Computed values

Formula, Space group, Case, Theory, Result
Fe3SSe2, "Cmcm, orthorhombic", on the lattice of Cu3SSe2, GGA-PBE, mean nearest-neighbor separation 2.310 Å; mean first-shell distance ⟨R⟩ for the Fe site 2.349 Å
NiNd2O4, "I4/mmm, tetragonal", "+2% biaxial strain in the (110) plane, other dimensions held", GGA-PBEsol, mean nearest-neighbor separation 2.145 Å; min. Ni–1NN distance 1.933 Å; longest Ni bond length in the first coordination shell 1.933 Å
BaTiO3, Pm-3m, on the lattice of BaZrO3, GGA-PBE, mean nearest-neighbor separation 2.293 Å; mean Ti-site bond distance (CN = 6) 2.118 Å
WTaSe4, -, "isolated sheet, +2% uniaxial strain in its plane, at right angles to a shortest lattice vector, other dimensions held", GGA-PBE, mean nearest-neighbor separation 2.576 Å; out-of-plane distance between the outermost atoms 3.354 Å; min. Ta–1NN distance 2.592 Å; longest Ta bond length in the first coordination shell 2.627 Å
AgGa4, P-6m2, on the lattice of AgAl4, GGA-PBEsol, mean nearest-neighbor separation 2.804 Å; mean Ga-site bond distance (CN = 12) 2.853 Å
Zr2YCsO6, "P4/mmm, tetragonal", on the lattice of CsYTi2O6, GGA-PBE, mean nearest-neighbor separation 2.127 Å; mean Zr-site bond distance (CN = 6) 2.005 Å
ordered W0.5Mo0.5Ge0.25Si1.75, "P4mm, tetragonal", "+2.4% biaxial strain in the (001) plane, other dimensions held", r²SCAN, mean nearest-neighbor separation 2.587 Å; min. Ge–1NN distance 2.623 Å; longest Ge bond length in the first coordination shell 2.732 Å
Al4P3As, Amm2, on the lattice of Ga4P3As, GGA-PBEsol, mean nearest-neighbor separation 2.367 Å; mean Al-site bond distance (CN = 4) 2.379 Å